Simulation summary

According to r²SCAN+rVV10, MgMn4Te5 (P63/mmc) has a calculated bandgap of 0.8 eV.

According to HSEsol, K2AgPtCl6 (#14) has a calculated bandgap of 1.0 eV.

According to hybrid DFT (HSE06), LuTaO4 (#13) has a calculated bandgap of 6.0 eV.

In the lab, PbCO3 (Pnma) shows a band gap of 4.4 eV. According to hybrid DFT (HSE06), PbCO3 (#11) has a calculated bandgap of 5.1 eV.

At the DFT (r2SCAN) level, Zr2Ir2In (#127) shows a calculated bandgap of 0.0 eV.

At the hybrid DFT (HSE06) level, tetragonal scheelite BiVO4 (I41/a) shows a calculated bandgap of 3.2 eV.

As measured, Cs3Sb (phase not stated) has a band gap of 1.6 eV (direct). According to hybrid DFT (HSE06), Cs3Sb (#194) has a calculated bandgap of 0.6 eV.

According to hybrid DFT (HSE06), PbAu2SeS (#19) has a calculated bandgap of 1.5 eV.

According to DFT (r2SCAN), LiMgPdSn-type VFeCoSi has a calculated bandgap of 0.0 eV.

At the hybrid DFT (HSE06) level, ScZr2Cl7 (P312) shows a calculated bandgap of 0.7 eV.

At the DD-RSH-CAM with spin-orbit coupling level, LuScCl3 (#12) shows a calculated bandgap of 1.5 eV.

At the DFT (r2SCAN) level, Si2O3Br2 (#80) shows a calculated bandgap of 5.0 eV.